Computed values

Within RPBE//rev-vdW-DF2, the surface reaction SiH3Cl_ad → SiH3_ad + Cl_ad on Si-terminated WSi2(112) (tetragonal phase) in the presence of 6.4 coadsorbed Br per nm² (1.24 nm² cell) (remark: the layer has a lower arrangement that the search missed; the surface itself rearranges; the layer rearranges into a higher form than its reference, and a lower one may exist) is found to have a saddle-point energy with respect to the gaseous reactant of 2.91 eV.
Cr on Al's site in alpha-Al2O3 (space group R-3c) (charge -1, 4 unpaired electrons) was studied in PBEsol (partly with r²SCAN force constants) + T-matrix (remark: not checked against measurements; the defect's scattering is probably a little low; a charged defect's resonance can depend on the cell's size; leaves out scattering by the defect's spin or reorientation; sensitive to a small gap between the defect's levels), where its lowest resonance frequency of phonon scattering from scattering phase shifts, sharp and broad resonances alike equals 5.1 THz.
Within rev-vdW-DF2//r²SCAN+rVV10, the reaction O-H* + SiMe3(OMe) + NH3 → O-SiMe3* + MeOH + NH3 (first ligand exchange) on α-cristobalite SiO2(101) terminated by 4.9 non-geminal single silanol groups per nm² (1.63 nm² cell) (remark: r2SCAN+rVV10 missed its lab check on barriers; a higher saddle may lie on the way; a lower path may exist; the saddle covers only a later part of the step; the saddle covers only part of the step) is found to have a reverse activation barrier measured from the adsorbed final state of 1.17 eV.
the gas-phase protolysis Ru(OH)F4 + H2O → Ru(OH)2F3 + HF was studied in transition-state theory with Eckart tunneling on ωB97M-V//ωB97X-D3(BJ) (remark: this method missed its lab check on rates; needs a change of spin, so may be far slower; overstated, as the saddle lies below the reactants), where its lg(k/cm³ molecule⁻¹ s⁻¹) for reaction on the quartet spin surface at 100 °C and p → ∞ equals -9.3, its lg(k/cm³ molecule⁻¹ s⁻¹) for reaction on the quartet spin surface at 200 °C and p → ∞ equals -9.4, its lg(k/cm³ molecule⁻¹ s⁻¹) for reaction on the quartet spin surface at 300 °C and p → ∞ equals -9.9 and its lg(k/cm³ molecule⁻¹ s⁻¹) for reaction on the quartet spin surface at 400 °C and p → ∞ equals -10.4.